- the gas-phase dissociative electron attachment e⁻ + Rh(OAc)2 → Rh(OAc)⁻ + OAc: PBE0-D3(BJ)//ωB97X-D3(BJ) (remark: not checked against measurements; a ground state's spin is unsure) thermodynamic threshold energy at 0 K 2.94 eV
- the gas-phase dissociative electron attachment e⁻ + OsBr4 → OsBr3 + Br⁻: B2GP-PLYP-D3(BJ)//ωB97X-D3(BJ) (remark: not checked against measurements; a ground state's spin is unsure) thermodynamic threshold energy at 0 K -0.42 eV
- gas-phase DEA channel W(CO)₂(PH₃) + e⁻ → W(CO)(PH₃)⁻ + CO: ωB97M-V//ωB97X-D3(BJ) (remark: not checked against measurements; spin-contaminated) thermodynamic threshold energy at 0 K 1.40 eV
- gas-phase dissociative electron attachment e⁻ + ZnHPh → ZnPh + H⁻: B2GP-PLYP-D3(BJ)//ωB97X-D3(BJ) (remark: not checked against measurements) thermodynamic threshold energy at 0 K 2.77 eV
- gas-phase dissociative ionization e⁻ + TaCl(OMe) → Ta(OMe)⁺ + Cl + 2 e⁻: r²SCAN-D4//ωB97X-D3(BJ) (remark: not checked against measurements; a ground state's spin is unsure) thermodynamic threshold energy at 0 K 11.93 eV
- gas-phase dissociative ionization e⁻ + BMe(NEt2) → B(NEt2) + CH3⁺ + 2 e⁻: r²SCAN-D4//ωB97X-D3(BJ) (remark: not checked against measurements) thermodynamic threshold energy at 0 K 13.23 eV
- production of NH₂⁻ plus SeBr by dissociative attachment of a free electron to vapor-phase SeBr(NH₂): PBE0-D3(BJ)//ωB97X-D3(BJ) (remark: not checked against measurements) thermodynamic threshold energy at 0 K 1.97 eV
- Cl⁺ fragment ion production via e⁻ + FeCl(CO)₄ → Fe(CO)₄ + Cl⁺ + 2e⁻ in the gas phase: B2GP-PLYP-D3(BJ)//ωB97X-D3(BJ) (remark: not checked against measurements; a ground state's spin is unsure; spin-contaminated) thermodynamic threshold energy at 0 K 16.03 eV
- gas-phase formation of the bare Sc⁺ ion via e⁻ + Sc(OH) → Sc⁺ + OH + 2e⁻: ωB97M-V//ωB97X-D3(BJ) (remark: not checked against measurements; unsure, as CCSD(T) disagrees; spin-contaminated) thermodynamic threshold energy at 0 K 11.31 eV
- reaction SbHBr(g) + e⁻ → SbH(g) + Br⁻(g): CCSD(T)//ωB97X-D3(BJ) (remark: not checked against measurements) thermodynamic threshold energy at 0 K -0.73 eV
- gas-phase electron-impact dissociative ionization e + InFI₂ → InFI⁺ + I + 2e: r²SCAN-D4//ωB97X-D3(BJ) (remark: not checked against measurements) thermodynamic threshold energy at 0 K 10.65 eV
- the gas-phase dissociative electron attachment e⁻ + MoEt → Mo + C2H5⁻: r²SCAN-D4//ωB97X-D3(BJ) (remark: not checked against measurements) thermodynamic threshold energy at 0 K 2.18 eV
- production of SH⁻ plus HfH₃ by dissociative attachment of a free electron to vapor-phase HfH₃(SH): r²SCAN-D4//ωB97X-D3(BJ) (remark: not checked against measurements) thermodynamic threshold energy at 0 K 2.08 eV
- gas-phase dissociative ionization e⁻ + tBuCHO → (CH3)2CCHO⁺ + CH3 + 2 e⁻, parent molecule: 2,2-dimethylpropanal: B2GP-PLYP-D3(BJ)//ωB97X-D3(BJ) (remark: this method's mean absolute error is over its lab check's limit) thermodynamic threshold energy at 0 K 11.29 eV
- the gas-phase dissociative ionization e⁻ + CaI2 → CaI + I⁺ + 2 e⁻: CCSD(T)//ωB97X-D3(BJ) (remark: not checked against measurements) thermodynamic threshold energy at 0 K 13.90 eV
- the gas-phase dissociative ionization e⁻ + HfF(NMe2)3 → Hf(NMe2)3⁺ + F + 2 e⁻: ωB97M-V//ωB97X-D3(BJ) (remark: not checked against measurements) thermodynamic threshold energy at 0 K 12.37 eV